tetrapalladium sulfide (Pd4S) (space group P-42_1c, #114) by DFT-r2SCAN => mean atomic volume 14.9 Å³ per atom
Ti2AlC MAX phase, Cr(Ti) center, 1/16 substitution by PBEsol+DMFT => largest lasting magnetic moment of any d shell in the paramagnetic regime 0.319 μ_B, maximum instantaneous local moment of a d shell 1.986 μ_B
Cl2 Lu2 Pb1 (space group R-3m, #166) by HSE06+D3(BJ) (remark: doubtful: it includes the strain energy of another functional's geometry) => E_f -1.49 eV per atom
Pt2 Ta1(110) (space group I4/mmm, #139), 7.2 Å thick by DFT-r2SCAN => mean nearest-neighbor separation 2.686 Å, height difference between the highest and lowest nuclei in the film 4.652 Å, shortest nearest-neighbor distance 2.676 Å
titanium monoboride (TiB) (space group Pnma, #62), Se(B) center, 1/16 substitution by r²SCAN+SOC => mean density of states in a window of roughly ±0.4 eV centred on E_F 0.458 states/eV per atom
Al1 C2 Ga1 Ta4(11-20) (space group P-6m2, #187), 7.7 Å thick by DFT-r2SCAN => mean nearest-neighbor separation 2.276 Å, height difference between the highest and lowest nuclei in the film 6.186 Å, shortest nearest-neighbor distance 2.062 Å
Br4 Cl2 Hf1 In2(110) (space group C2/m, #12), 11.7 Å thick by DFT-PBEsol => surface energy γ 0.02 J/m²
Ba1 Ge1 In1 Pd2(100) (space group P4/nmm, #129), 6.7 Å thick by PBEsol+DMFT => largest lasting magnetic moment of any d shell in the paramagnetic regime 0.017 μ_B, maximum instantaneous local moment of a d shell 0.700 μ_B, quasiparticle mass enhancement factor m*/m_b 1.007
Ti2TaAlC2 (space group P-3m1), P substituting for C (next to 3 Ta and 3 Ti), 1 in 16 by r²SCAN+SOC (remark: doubtful) => substitutional energy 1.99 eV
AgCu5 (space group Cmmm), (010) surface, 16.4 Å film by r²SCAN+SOC => work function φ 4.49 eV
Ag2 Cu2 O6 Te1 (space group C2/m, #12) by DFT-HSE06 (remark: not the ground state) => E_f -0.66 eV per atom
WO3 (space group Pm-3m), Ir substituting for W, 1 in 8 by DFT (LDA) (remark: doubtful: the moment doesn't fit the electron count, so bands are partly filled on this k-mesh) => total spin moment per cell 0.568 μ_B, largest local magnetic moment (spin contribution) 0.199 μ_B
Al5 Ni1(110) (space group P4/mmm, #123), 3.9 Å thick by DFT (LDA) => work function φ 4.36 eV
Co1 Ga5 U1 (space group P4/mmm, #123), Ir(Co) center, 1/4 substitution by DFT-r2SCAN => mean density of states in a window of roughly ±0.4 eV centred on E_F 0.745 states/eV per atom
Al1 B1 In1 P3(100) (space group Pmn2_1, #31), 11.1 Å thick by DFT-PBEsol => electron affinity (EA) 4.34 eV
Fe1 N1 Ni2 Pd1 (space group P4/mmm, #123) by vdW-DF2 => mean density of states in a window of roughly ±0.4 eV centred on E_F 1.047 states/eV per atom, spin polarisation in the vicinity of the Fermi level -36.87 %, largest local magnetic moment (spin contribution) 2.578 μ_B